Computed values

Compound; Space group; Theory; Formation enthalpy [eV/atom]
NaSiBO4; P63; DFT (r2SCAN); -2.71
Ba2NH; R-3m; DFT (r2SCAN); -0.67